DFT results

[PBEsol] TiAl3-type TaGa₃: formation energy = -0.23 eV/atom
[PBEsol] B2 CoFe (remark: doubtful): electronic density of states near the Fermi level (within about 0.4 eV) = 0.792 states/eV per atom, spin polarization P close to the Fermi level = -61.45 %
[PBE] PbCdTe2 (R-3m), neutral Cd-on-Pb antisite, 28-atom cell, from the pure elements (remark: doubtful: it includes the strain energy of another functional's geometry): formation energy E_f = -0.07 eV
[PBE+D3(BJ)] corundum-type gallium(III) oxide(0001), 9.1 Å film: ionization potential (IP) = 6.85 eV
[PBE+D3(BJ)] PdTa₂S₂Se₄ (No. 12), free-standing 2D crystal, 2 layers: vacuum work function = 5.28 eV
[optB88-vdW] B1 tantalum carbide, O replacing C (OC), 1 in 16 (remark: doubtful: it includes the strain energy of another functional's geometry): substitutional energy = -2.67 eV
[PBEsol] titanium niobium vanadium oxide Ti₂NbVO₈ (No. 1), Pb replacing Ti (Pb_{Ti}) (site 2 of 2), 1 in 6 (remark: doubtful: it includes the strain energy of another functional's geometry): substitutional energy = 5.42 eV
[optB88-vdW] hafnia (HfO₂) (No. 61), (001)-oriented surface, 15.2 Å film (remark: doubtful: it includes the strain energy of another functional's geometry): surface energy σ = 2.09 J m⁻²
[PBE] TlAlPAs (No. 156), neutral native Tl interstitial (Tlᵢ), 36-atom cell, from the pure elements (remark: doubtful: it includes the strain energy of another functional's geometry): formation energy E_f = 2.60 eV
[PBEsol] FeSi-type cobalt monogermanide(001), 6.9 Å film: avg. NN distance r_NN = 2.335 Å, film thickness (nucleus to nucleus) = 5.439 Å, shortest nearest-neighbor distance = 2.299 Å
[rVV10] tantalum tin selenide TaSnSe₄ (No. 10), free-standing 2D crystal, 1 layer: vacuum work function = 5.36 eV
[optB88-vdW] YAlO3 (R32), neutral Y vacancy, 40-atom cell: computed largest gap near E_F = 4.087 eV, computed energy separation between the highest filled and lowest empty states = 0.045 eV